Crystal & Symmetry & Theory & Result \\
\hline
CmAtBr$_2$ & No. 12 & r2SCAN+rVV10 & electron density of states mass 28 m_e; effective density of conduction states at 300 K 3.6e+21 per cm³; distance to the next conduction band of its spin 0.03 eV; hole mass 1.0 m_e; hole mass within layers 1.3 m_e; hole density of states mass 1.5 m_e \\
Ba3PdBi2 & Pnma & r2SCAN+rVV10 & electron density of states mass 0.66 m_e; effective density of conduction states at 300 K 1.3e+19 per cm³; distance to the next conduction band 0.00 eV; hole mass 0.50 m_e; hole density of states mass 1.7 m_e; effective density of valence states at 300 K 5.6e+19 per cm³ \\
Ba3Al2Se6 & C2/c & r2SCAN+rVV10 & electron density of states mass 2.0 m_e; effective density of conduction states at 300 K 6.9e+19 per cm³; distance to the next conduction band 0.04 eV; hole mass 1.3 m_e; hole density of states mass 1.5 m_e; effective density of valence states at 300 K 4.4e+19 per cm³ \\
Sr2PbNiO5 & Cmc21 & r2SCAN+U & electron density of states mass 0.41 m_e; effective density of conduction states at 300 K 6.5e+18 per cm³; distance to the next conduction band of its spin 0.74 eV; hole mass 3.7 m_e; hole density of states mass 5.5 m_e; effective density of valence states at 300 K 3.2e+20 per cm³ \\
Cd1 Hg2 O6 S1 & No. 2 & r²SCAN & electron density of states mass 0.51 m_e; effective density of conduction states at 300 K 9e+18 per cm³; distance to the next conduction band 1.83 eV; hole mass 2.1 m_e; hole density of states mass 2.2 m_e; effective density of valence states at 300 K 8.3e+19 per cm³ \\
Ba5 N5 W1 & No. 12 & r2SCAN+rVV10 & electron density of states mass 2.5 m_e; effective density of conduction states at 300 K 1e+20 per cm³; distance to the next conduction band 0.20 eV; hole mass 1.8 m_e; hole density of states mass 4.0 m_e; effective density of valence states at 300 K 2e+20 per cm³ \\
F5 Mg1 Pu1 & No. 15 & r²SCAN & electron density of states mass 37 m_e; effective density of conduction states at 300 K 5.7e+21 per cm³; distance to the next conduction band of its spin 0.37 eV; hole density of states mass 48 m_e; effective density of valence states at 300 K 8.4e+21 per cm³; distance to the next valence band of its spin 0.09 eV \\
Ga2GeCl8 & C2/m & r2SCAN+rVV10 & electron density of states mass 1.7 m_e; effective density of conduction states at 300 K 5.5e+19 per cm³; distance to the next conduction band 0.02 eV; hole mass 3.3 m_e; hole density of states mass 4.9 m_e; effective density of valence states at 300 K 2.7e+20 per cm³ \\
PrCuS2 & P21/c & r²SCAN & electron density of states mass 0.52 m_e; effective density of conduction states at 300 K 9.5e+18 per cm³; distance to the next conduction band 0.82 eV; hole mass 0.71 m_e; hole density of states mass 0.92 m_e; effective density of valence states at 300 K 2.2e+19 per cm³ \\
Co1 F6 Fr2 Na1 & No. 12 & r2SCAN+U & electron density of states mass 18 m_e; effective density of conduction states at 300 K 2e+21 per cm³; distance to the next conduction band of its spin 0.12 eV; hole density of states mass 20 m_e; effective density of valence states at 300 K 2.2e+21 per cm³; distance to the next valence band of its spin 0.00 eV \\
Ca2 O1 P2 Sr2 & No. 139 & r²SCAN & electron density of states mass 0.37 m_e; effective density of conduction states at 300 K 5.5e+18 per cm³; distance to the next conduction band 1.09 eV; hole mass 0.63 m_e; hole density of states mass 2.6 m_e; effective density of valence states at 300 K 1.1e+20 per cm³ \\
Cl4 Cs1 Nb1 O1 & No. 5 & r2SCAN+rVV10 & electron density of states mass 4.2 m_e; effective density of conduction states at 300 K 2.2e+20 per cm³; distance to the next conduction band 0.62 eV; hole mass 3.2 m_e; hole density of states mass 6.5 m_e; effective density of valence states at 300 K 4.1e+20 per cm³ \\
Cs3 Se6 Tb2 Y1 & No. 12 & r2SCAN+rVV10 & electron density of states mass 1.2 m_e; effective density of conduction states at 300 K 3.2e+19 per cm³; distance to the next conduction band 0.47 eV; hole mass 0.78 m_e; hole density of states mass 1.5 m_e; effective density of valence states at 300 K 4.5e+19 per cm³ \\
C2H9CoNO7P2 & P-1 & r2SCAN+U+rVV10 & electron density of states mass 25 m_e; effective density of conduction states at 300 K 3.2e+21 per cm³; distance to the next conduction band of its spin 0.02 eV; hole density of states mass 18 m_e; effective density of valence states at 300 K 1.9e+21 per cm³; distance to the next valence band of its spin 0.12 eV \\
PmSmHo2N4 & P2/m & r²SCAN & electron density of states mass 0.45 m_e; effective density of conduction states at 300 K 7.7e+18 per cm³; distance to the next conduction band 0.01 eV; hole mass 0.48 m_e; hole density of states mass 0.95 m_e; effective density of valence states at 300 K 2.3e+19 per cm³ \\
Mg1 Mn6 O20 Sr8 & No. 1 & r2SCAN+U & electron density of states mass 6.1 m_e; effective density of conduction states at 300 K 3.8e+20 per cm³; distance to the next conduction band of its spin 0.07 eV; hole density of states mass 14 m_e; effective density of valence states at 300 K 1.3e+21 per cm³; distance to the next valence band of its spin 0.20 eV \\
C$_{17}$H$_{11}$MnN$_5$S$_2$ & No. 15 & r2SCAN+rVV10 & electron density of states mass 1.3 m_e; effective density of conduction states at 300 K 3.7e+19 per cm³; distance to the next conduction band of its spin 0.22 eV; distance to the conduction bottom of the other spin 0.28 eV; hole density of states mass 14 m_e; effective density of valence states at 300 K 1.3e+21 per cm³ \\
Sr2ZrTiO6 & I4/m & r²SCAN & electron density of states mass 2.7 m_e; effective density of conduction states at 300 K 1.1e+20 per cm³; distance to the next conduction band 0.00 eV; hole mass 2.1 m_e; hole density of states mass 7.9 m_e; effective density of valence states at 300 K 5.5e+20 per cm³ \\
F2 O2 Tl1 V1 & No. 11 & r²SCAN & electron density of states mass 7.7 m_e; effective density of conduction states at 300 K 5.4e+20 per cm³; distance to the next conduction band 0.02 eV; hole mass 1.6 m_e; hole density of states mass 3.8 m_e; effective density of valence states at 300 K 1.8e+20 per cm³ \\
K2PtCl6-type rubidium hafnium chloride & - & r2SCAN+rVV10 & electron density of states mass 7.5 m_e; effective density of conduction states at 300 K 5.2e+20 per cm³; distance to the next conduction band 0.00 eV; hole mass 2.0 m_e; hole density of states mass 7.7 m_e; effective density of valence states at 300 K 5.4e+20 per cm³ \\
yttrium disulfide (YS$_2$) & No. 14 & r²SCAN & electron density of states mass 0.40 m_e; effective density of conduction states at 300 K 6.5e+18 per cm³; distance to the next conduction band 1.18 eV; hole mass 0.34 m_e; hole density of states mass 2.1 m_e; effective density of valence states at 300 K 7.7e+19 per cm³ \\
Cs1 F6 Ir1 Rb1 & No. 149 & r²SCAN & electron density of states mass 9.0 m_e; effective density of conduction states at 300 K 6.8e+20 per cm³; distance to the next conduction band of its spin 2.89 eV; distance to the conduction bottom of the other spin 2.73 eV; hole density of states mass 24 m_e; effective density of valence states at 300 K 3e+21 per cm³ \\
Ag2 As1 Li1 O4 & No. 82 & r²SCAN & electron density of states mass 0.39 m_e; effective density of conduction states at 300 K 6.1e+18 per cm³; distance to the next conduction band 4.60 eV; hole mass 3.1 m_e; hole density of states mass 9.6 m_e; effective density of valence states at 300 K 7.5e+20 per cm³ \\
Fr2TlAlCl6 & Fm-3m & r2SCAN+rVV10 & electron density of states mass 1.2 m_e; effective density of conduction states at 300 K 3.1e+19 per cm³; distance to the next conduction band 1.49 eV; hole mass 1.3 m_e; hole density of states mass 6.2 m_e; effective density of valence states at 300 K 3.9e+20 per cm³ \\
K7Ta(SO4)6 & R-3 & r²SCAN & electron density of states mass 28 m_e; effective density of conduction states at 300 K 3.7e+21 per cm³; distance to the next conduction band 0.00 eV; hole density of states mass 34 m_e; effective density of valence states at 300 K 4.9e+21 per cm³; distance to the next valence band 0.00 eV \\
Cl5 Fe1 Tl3 & No. 97 & r2SCAN+U+rVV10 & electron density of states mass 6.7 m_e; effective density of conduction states at 300 K 4.3e+20 per cm³; distance to the next conduction band of its spin 0.11 eV; hole density of states mass 21 m_e; effective density of valence states at 300 K 2.3e+21 per cm³; distance to the next valence band of its spin 0.16 eV \\
Li3CuO2F2 & Cmmm & r²SCAN & electron density of states mass 11 m_e; effective density of conduction states at 300 K 8.8e+20 per cm³; hole mass 2.9 m_e; hole density of states mass 4.4 m_e; effective density of valence states at 300 K 2.3e+20 per cm³; distance to the next valence band 0.55 eV \\
Cl4 Cs1 K1 Rb2 & No. 10 & r2SCAN+rVV10 & electron density of states mass 0.43 m_e; effective density of conduction states at 300 K 7.2e+18 per cm³; distance to the next conduction band 0.74 eV; hole mass 3.8 m_e; hole density of states mass 12 m_e; effective density of valence states at 300 K 1e+21 per cm³ \\
Nd2 Rb3 Tb1 Te6 & No. 12 & r2SCAN+rVV10 & electron density of states mass 1.3 m_e; effective density of conduction states at 300 K 3.8e+19 per cm³; distance to the next conduction band 0.20 eV; hole mass 0.54 m_e; hole density of states mass 1.1 m_e; effective density of valence states at 300 K 2.7e+19 per cm³ \\
Cr7(PO4)6 & P-1 & r2SCAN+U & electron density of states mass 5.9 m_e; effective density of conduction states at 300 K 3.6e+20 per cm³; distance to the next conduction band of its spin 0.00 eV; hole density of states mass 16 m_e; effective density of valence states at 300 K 1.6e+21 per cm³; distance to the next valence band of its spin 0.92 eV \\
C$_{14}$H$_{13}$Cl$_2$NO$_2$S & No. 2 & r2SCAN+rVV10 & electron density of states mass 6.2 m_e; effective density of conduction states at 300 K 3.9e+20 per cm³; distance to the next conduction band 0.00 eV; hole mass 7.8 m_e; hole density of states mass 6.7 m_e; effective density of valence states at 300 K 4.3e+20 per cm³ \\
C$_6$H$_{12}$N$_{10}$O$_3$ & No. 2 & r2SCAN+rVV10 & electron density of states mass 9.3 m_e; effective density of conduction states at 300 K 7.1e+20 per cm³; distance to the next conduction band 0.03 eV; hole density of states mass 20 m_e; effective density of valence states at 300 K 2.2e+21 per cm³; distance to the next valence band 0.20 eV \\